{"compound": "Ta7Rh6", "space_group": "R-3m", "system": "(10-11) surface, 13.3 Å film", "method": "HSE06", "density of states within about 0.2 eV of the Fermi level [states/eV per atom]": 0.755}
{"compound": "orthorhombic MoNbSi", "space_group": "Pnma, no. 62", "system": "(0 0 1) facet, t_film = 16.1 Å", "method": "HSE12s", "density of states within about 0.2 eV of the Fermi level [states/eV per atom]": 0.614}
{"compound": "CuCoRu", "system": "(10-10) film, around 9 angstroms thick, outermost copper swapped out for platinum", "method": "HSE06", "density of states within about 0.2 eV of the Fermi level [states/eV per atom]": 0.383, "spin polarisation near the Fermi level [%]": -12.24, "largest spin moment on one atom [μB]": 2.288}
{"compound": "hexagonal Pt6CaB2", "space_group": "P6/mmm, no. 191", "system": "(10-11) facet, t_film = 10.8 Å", "method": "HSE06", "density of states within about 0.2 eV of the Fermi level [states/eV per atom]": 0.356}
{"compound": "Ag7Al", "space_group": "I4/mmm", "system": "(100) surface, 6.1 Å film", "method": "r²SCAN", "density of states within about 0.2 eV of the Fermi level [states/eV per atom]": 0.291}
{"compound": "MgLaRhSi2", "space_group": "I-4m2", "system": "(100) surface, 8.2 Å film", "method": "r2SCAN+SOC", "density of states within about 0.2 eV of the Fermi level [states/eV per atom]": 0.615}
{"compound": "tetragonal CoRu4Hf5", "space_group": "P4/mmm, no. 123", "system": "(1 0 1) facet, t_film = 12.5 Å", "method": "PBEsol", "density of states within about 0.2 eV of the Fermi level [states/eV per atom]": 0.535}
{"compound": "triclinic CuClI", "space_group": "P-1, no. 2", "method": "HSE06", "remark": "doubtful: the run may have ended in a false, metastable or unconverged electronic or spin state", "density of states within about 0.2 eV of the Fermi level [states/eV per atom]": 0.382}
{"compound": "tetragonal ZnZr4Hf", "space_group": "P4/mmm, no. 123", "system": "(1 1 0) facet, t_film = 8.9 Å", "method": "optB88-vdW", "density of states within about 0.2 eV of the Fermi level [states/eV per atom]": 1.470}
{"compound": "orthorhombic InPt3Rh", "space_group": "Cmcm, no. 63", "system": "(0 0 1) facet, t_film = 7.9 Å", "method": "PBEsol", "density of states within about 0.2 eV of the Fermi level [states/eV per atom]": 1.117}
{"compound": "orthorhombic NiNbSi", "space_group": "Pnma, no. 62", "system": "(0 0 1) facet, t_film = 10.5 Å", "method": "vdW-DF-cx", "density of states within about 0.2 eV of the Fermi level [states/eV per atom]": 0.798}
{"compound": "tetragonal CdMgSSe", "space_group": "P4/mmm, no. 123", "system": "(1 1 0) facet, t_film = 16.3 Å", "method": "PBEsol+D3(BJ)", "density of states within about 0.2 eV of the Fermi level [states/eV per atom]": 0.085}